Calculated properties

[r²SCAN+rVV10] N2 on a Si(100)-(2×1) slab whose dimer atoms each carry one H, 0.85 intact molecules per nm²: shortest nonbonded distance from adsorbate N to surface H = 2.94 Å, largest change in N-N bond length on adsorption = 0.001 Å